r2SCAN+rVV10 predicts that LiH6AsO6 (Pc, #7) has a theoretical smallest valence-to-conduction band separation at the same k-point of 5.36 eV.
r2SCAN predicts that ThOsIn (Pnma) has an average volume per atom of 22 Å^3/atom.
HSEsol predicts that Cs5PtCl3 (P-62m, #189) has a formation energy of -1.3 eV per atom.
r2SCAN+rVV10 predicts that BaRuVF9 (R3m) has an average volume per atom of 16 Å^3/atom.
PBE gives Th2Pt2In (P4/mbm, #127) an average volume per atom of 24 Å^3/atom.
r2SCAN+rVV10 predicts that TlPb2ScS4 (R-3m) has a density of 6.57 g cm⁻³ and an atomisation energy per atom of 4.22 eV per atom.
r2SCAN+rVV10 predicts that cubic potassium manganese chloride has a formation energy of -1.9 eV per atom. In experiments on KMnCl3 (phase not stated), the formation enthalpy is -223.4 kcal/mol, or -1.938 eV/atom (298 K, solution calorimetry).
r2SCAN+rVV10 predicts that TcO3Cl (R3m, #160) has an average volume per atom of 20 Å^3/atom.